DFT results

formula & symmetry & case & method & remark & surface energy [J/m²] \\
\hline
orthorhombic Zn$_{2}$Ag$_{2}$Sc$_{3}$ (114) surface & Immm & - & DFT-r2SCAN & - & 1.31 \\
monoclinic FeSb$_{8}$B$_{7}$F$_{64}$ (100) surface & Pm & - & r2SCAN+rVV10 & - & 0.12 \\
orthorhombic GaCuTeS (110) surface & I2$_{1}$2$_{1}$2$_{1}$ & - & r2SCAN+rVV10 & - & 0.51 \\
PdS2 & P-1 & (001) surface & r2SCAN+rVV10 & - & 0.21 \\
triclinic Mn$_{8}$Ca$_{7}$Si$_{17}$O$_{48}$ (011) surface & P1 & - & r2SCAN+U & perhaps lowered by a distortion & 0.85 \\
tetragonal CoFe$_{3}$ (110) surface & P4/mmm & - & DFT-r2SCAN & - & 2.79 \\
orthorhombic Bi$_{4}$O$_{4}$Se$_{3}$ (100) surface & Amm2 & - & r2SCAN+rVV10 & perhaps lowered by a distortion & 0.66 \\
hexagonal La$_{2}$KTe$_{3}$ (10$\bar{1}$1) surface & P6$_{3}$/mmc & - & r2SCAN+rVV10 & - & 0.62 \\
orthorhombic InCuPtNi (110) surface & Pmmm & spin polarisation off & DFT-r2SCAN & - & 1.56 \\
InAl4N5 & P21 & (101) surface & DFT-r2SCAN & - & 2.20 \\
orthorhombic Ga$_{2}$Ru$_{2}$Th (101) surface & Fddd & - & DFT-r2SCAN & - & 1.33 \\
tetragonal NbZn$_{2}$Mg$_{2}$Li$_{3}$S$_{8}$ (110) surface & P$\bar{4}$ & - & DFT-r2SCAN & - & 0.45 \\
orthorhombic GaMgBO$_{4}$ (013) surface & Imma & - & DFT-r2SCAN & may be polar & 0.58 \\
orthorhombic ZnCu$_{2}$Ca$_{2}$SrSi$_{3}$ (312) surface & Cmcm & - & DFT (LDA) & - & 1.04 \\
hexagonal Pt$_{4}$YB (10$\bar{1}$1) surface & P6/mmm & - & DFT-r2SCAN & - & 1.59 \\
TiWC2 & R3m & (01-15) surface & DFT-r2SCAN & - & 3.01 \\